Computed values

Formula  Space group  System  Theory  Remark  Result
Si-O bond-breaking step for hydridosilsesquioxane (cluster model SiH3-OSiH3) reacting with HF2⁻ in water  -  associative pathway, 3 additional explicit waters, etchant concentration 1 mol/L  LC-ωPBE-D3(BJ)/SMD//B3LYP-D4  this method missed its lab check; the change with temperature is unreliable  log10 of the Eyring rate constant per bond (s⁻¹) at 80 °C and 1 M etchant 2.0
gas-phase ion-pair formation e⁻ + AlMe3(AsH3) → AlMe2(AsH3)⁺ + CH3⁻ + e⁻  -  -  PBE0-D3(BJ)//ωB97X-D3(BJ)  not checked against measurements  0 K thermochemical limit for the reaction 8.80 eV
Si(OEt)4 adsorbed on Si(100)-(2×1), with one Cl on each dimer atom  -  undissociated, 0.85 molecules/nm²  r²SCAN+rVV10  -  net charge of the adsorbed species by Bader partitioning 0.00 e; adsorbate-induced shift of the vacuum level -0.09 eV
gas-phase reaction AlH2(EtCp) → AlH + EtCpH  -  EtCpH: 1-ethylcyclopentadiene  transition-state theory on CCSD(T)//PBE0-D3(BJ) with Lindemann falloff  the same calculation in ωB97M-V missed its lab check on main-group rates; a bond opens before this saddle, over an unknown barrier  log₁₀ kub (s⁻¹), upper bound at T = 300 °C and p(N2) = 100 Pa -5.6
cubic InAs  F-43m  selenium on an arsenic site at a coherent twin boundary (CTB) on (111), rotational twin, charge state +1  HSE06 on r²SCAN geometries  not checked against measurements  dopant segregation energy at the site closest to the fault plane, taken from the side of the polar fault with the lower dopant energy, negative values meaning segregation is favored -0.013 eV
the gas-phase reaction GeCl3Br → GeCl2Br + Cl  -  -  a collision-limit estimate on ωB97M-V//PBE0-D3(BJ)  not checked against measurements  log10 k∞ (s⁻¹), upper bound, 200 °C -22.3; log10 k∞ (s⁻¹), upper bound, 300 °C -15.3; log10 k∞ (s⁻¹), upper bound, 400 °C -10.5
NH2 on clean RuAl(110)  -  undissociated, 1.00 molecules/nm²  r²SCAN+rVV10  this method missed its lab check  adsorption energy E_ads (negative = exothermic) -3.21 eV
monoclinic HfO2  -  hafnium interstitial (Hf_i), charge -1, spin 1/2, about C1 symmetry, nucleus: O with 4 Hf at 2.10 to 2.26 Å, 3.26 Å from the atom with the most spin  HSE06  -  isotropic hyperfine parameter a for ¹⁷O -20.0 MHz; ¹⁷O axial hyperfine parameter b with A∥ = a + 2b -4.54 MHz; CQ(¹⁷O) -1.06 MHz; quadrupole asymmetry parameter 0.15; net spin within the atom's Voronoi cell 0.064 electrons; spin-up minus spin-down s occupation in the atom's PAW sphere 0.002 electrons
MoOF4* dissociation to MoF4* + O* at the (111) surface of molybdenum  -  -  rev-vdW-DF2  this method missed its lab check; it probably has a faster way to split; a reactant or product has no intact minimum; further bonds break past the saddle  energy barrier for the surface reaction from the adsorbed initial state 0.81 eV; transition-state energy referenced to the vapour-phase reactant -3.86 eV
otherwise H-covered Ge(001)-2×1 with its in-plane lattice constant strained by +1.5%  -  reaction Cl* + H* → HCl(g) (recombinative desorption) with one atom from each of two neighbouring top atoms that aren't dimerised (GeH-Cl and GeH-H), slab model with a 2.64 nm² lateral cell  rev-vdW-DF2//r²SCAN+rVV10  r2SCAN+rVV10 missed its lab check on barriers; a lower path may exist  activation barrier 1.70 eV; energy barrier of the reverse surface reaction, from adsorbed products 1.32 eV
an O vacancy in a stack of monoclinic HfO2(010) between TiN(001) electrodes with 7.5 more O per nm²  -  2.1 Å from the electrode's outer plane at interface 2, at a site bonded to 2 Hf + 1 Ti, 9.4×10¹³ per cm²  PBEsol  one site in one model  ΔN_Bader of the electrode due to the defect (positive for electrons gained) 0.94
a free-standing (001) film of 6 cation layers cut from brookite (Pbca) TiO2  -  indexed on a 9.2 × 5.4 × 5.1 Å cell, with 2 HF taken up on each face per 50 Å² cell  LDA on r²SCAN+rVV10 geometries  not checked against measurements  γ_surf (mean of both faces, relative to the crystal and free HF at 0 K) 0.0 J m-2; reaction energy per HF taken up by the bare film (negative if exothermic) -2.066 eV
4H-SiC (P63mc) with a substitutional Te concentration of 1.3×10²¹/cm³ (2.78% of C lattice sites)  -  periodic array of neutral dopants, site beside 4 Si (hexagonal), at the undoped r2SCAN lattice, site symmetry m, no spin-orbit coupling  r²SCAN  not checked against measurements; another form is close in energy, and other methods may prefer it; the valence band edge is ill-defined  shift on doping of the fourth-lowest level into which the valence band edge splits 0.499 eV; spectral weight of the fourth-lowest level into which the valence band edge splits 20 %
tailed-C7 adsorbed on Ir(211)  -  tailed-C7: a ring of six bare carbon atoms with a seventh on it  rev-vdW-DF2  -  smallest bond length between C of the adsorbate and Ir of the surface 1.93 Å; maximum C-C bond length within the adsorbate 1.45 Å
a-InGaZnO4 cooled at a rate of 3 × 10¹² K/s  -  O atom (bonded to 2 Ga and 2 Zn; 2.86 Å from the defect) at an O vacancy (charge 0; the missing O was bonded to 2 Ga and 1 Zn; nearest metals Zn at 1.4 Å, Ga at 1.6 Å, Ga at 2.6 Å, Ga at 3.2 Å and Zn at 3.5 Å)  LAK on r²SCAN geometries  such values missed their lab check; a learned potential made the glass  ¹⁷O quadrupole coupling constant (C_Q) 3.74 MHz
non-crystalline Ga-Zn oxide of metal composition Ga:Zn = 1:5  -  O atom (neighbours Zn at 1.96 Å (which has 4 O), Zn at 1.98 Å (4 O), Zn at 1.99 Å (3 O), Zn at 2.09 Å (4 O); 3.19 Å from the defect) at an O vacancy holding one H (charge 0; as H on metal; the missing O was bonded to 5 Zn; nearest metals Zn at 2.0 Å, Zn at 2.2 Å, Zn at 2.2 Å, Zn at 2.4 Å and Zn at 2.4 Å)  LAK on r²SCAN geometries  a learned potential made the glass; it may ionize in a larger cell; this form is never the stable one in HSE06  s-like net spin within the atom's PAW radius 0.005 electrons; p-orbital spin population in the atom's PAW sphere 0.030 electrons